orthorhombic W2MoS6O3 in #65
functional: GGA-PBEsol
remark: doubtful: the cell and its end members may not have kept one structure
E_mix (ref. W2MoO9 and W2MoS9, both Cmmm): -0.784 meV atom⁻¹

orthorhombic W2MoS8O in #65
functional: PET-MAD-S 1.6 (machine-learned potential)
remark: doubtful: the cell and its end members may not have kept one structure
E_mix (ref. W2MoO9 and W2MoS9, both Cmmm): 180.1 meV atom⁻¹